Simulation summary

Calculations on non-crystalline cobalt-iron-molybdenum-boron (51 at.% Co, 26 at.% Fe, 13 at.% Mo and 10 at.% B) with DFT (r2SCAN) (remark: a learned potential made the glass) yield a density of 8.539 g/cc, a mean coordination number (MCN) of 12.365, a bond length averaged over all bonds of 2.527 Å and a formation energy per atom of 0.113 eV/atom.